DFT results

compound  space group  case  theory  remark  result
electron-impact ion-pair formation from gas-phase CH2OH yielding CH2⁺ and OH⁻  -  parent molecule: hydroxymethyl radical  B2GP-PLYP-D3(BJ)//ωB97X-D3(BJ)  not checked against measurements  thermochemical threshold energy at 0 K 12.99 eV
Br atom elimination from ZrClBr3 upon gas-phase electron capture to leave the ZrClBr2⁻ anion  -  -  ωB97M-V//ωB97X-D3(BJ)  not checked against measurements; a ground state's spin is unsure  thermochemical threshold energy at 0 K 2.57 eV
neutral Ga atom interacting with a neutral Hg atom in vacuum  -  lowest electronic state found, unrestricted calculation  scalar-relativistic r2SCAN  -  net number of unpaired spins (0.35 Å apart) 3; net number of unpaired spins (0.4 Å apart) 1; net number of unpaired spins (0.45 Å apart) 1; net number of unpaired spins (0.5 Å apart) 1; net number of unpaired spins (0.6 Å apart) 1; net number of unpaired spins (0.7 Å apart) 1
the reaction CH3C(O)CHC(CH2)O* → CH2C(O)CHC(CH2)O* + H* on Rh(211)  -  -  harmonic transition-state theory on optB88-vdW//rev-vdW-DF2  the same calculation in rev-vdW-DF2 missed its lab check on barriers  log10 of the forward rate constant in s⁻¹ (200 °C) 7.7; log10 of the forward rate constant in s⁻¹ (300 °C) 8.5; log10 of the forward rate constant in s⁻¹ (400 °C) 9.2; log10 of the backward rate constant in s⁻¹ (300 °C, per site at unit coverages) 6.3
L21 Pd2HfAl  -  DFT-r2SCAN optimised crystal structure  LAK  the lattice has imaginary phonons at 295 K in one or more functionals  mean Fermi velocity 5.21 ×10⁵ m/s
indium arsenide  -  In-site Si, Δμi = 0 for all elements, relative to the elemental phases  r2SCAN+rVV10 with HSE06 band edges  not checked against measurements  formation energy with Fermi level in mid gap 0.58 eV; most stable charge with Fermi level in mid gap 1 e
zinc-blende Si0.5Ge0.5  F-43m  H interstitial defect paired with Si-site Sb, atomically ordered alloy, net magnetization 0 μB/cell (q = +2), 1 μB/cell (q = +1), metastable structure at q = +1  HSE06 hybrid DFT  one charge is never the lowest (negative U); the pair isn't bound at some charges  mass-weighted displacement ΔQ between the charge states (+2/+1) 1.19 amu^½ Å; largest displacement of an atom between the charge states (+2/+1) 0.12 Å
titanium disilicide  Fddd  C54-type structure, setting with b < a < c, [011] tensile loading, remaining stresses relaxed to zero  RPBE  -  true tensile stress (at 1% tensile strain) 3.03 GPa; true tensile stress (at 2.5% tensile strain) 7.15 GPa; true tensile stress (at 5% tensile strain) 12.8 GPa; true tensile stress (at 7.5% tensile strain) 17.4 GPa; true tensile stress (at 10% tensile strain) 21.0 GPa
pristine GaN(10-10)  -  recoil ejection of N from the surface, kick 25° from the outward normal at a random open azimuth to the N atom, which has 3 N-Ga bonds to the surface and is outermost, 0.99 nm² cell at 0 K  r2SCAN meta-GGA  -  mean length of its N-Ga bonds to the surface (before the kick) 1.86 Å; Bader charge of the kicked N (before the kick) -1.52 e; mean Bader charge of the Ga bonded to it (before the kick) 1.58 e
amorphous InGaZnO4 (cooled at 3 K/ps)  -  O atom (bonded to 2 Ga and 1 Zn; 3.72 Å from the defect) at an O vacancy holding two H (charge +2; as one H on metal and a hydroxyl; the missing O was bonded to 2 In, 1 Ga and 1 Zn; nearest metals Ga at 1.9 Å, Zn at 2.1 Å, In at 2.3 Å, In at 2.5 Å and Zn at 3.3 Å)  HSE06 on r2SCAN geometries  such values missed their lab check; a learned potential made the glass; the sign means little, as η is near 1  quadrupole coupling C_Q of ¹⁷O 3.34 MHz
argutite (germanium dioxide)  -  Ge-site Al, lowest-energy configuration for each charge state  HSEsol  the supercell may bias an open shell's anisotropy; not checked against measurements  lowest principal value of the elastic dipole (positive if it expands the crystal) (charge 0) -0.6 eV; middle principal value of the elastic dipole (positive if it expands the crystal) (charge 0) 0.2 eV; highest principal value of the elastic dipole (positive if it expands the crystal) (charge 0) 2.7 eV
Ga vacancy near the interface of Al2O3 on GaN(0001)  -  3.4 Å into the GaN from interface 1, the Ga face, (0001), of GaN against Al2O3, at a site bonded to 4 N, Fermi level at the VBM of GaN, against α-Ga  HISS  one site in one model; the defect moves or rebonds away from this site; includes a wider rearrangement of the stack; not converged with the cell's size; a hybrid's energy for a metal is a doubtful reference; not checked against measurements  formation energy (charge +4) 0.73 eV; formation energy (charge +3) 1.53 eV; formation energy (charge +2) 3.05 eV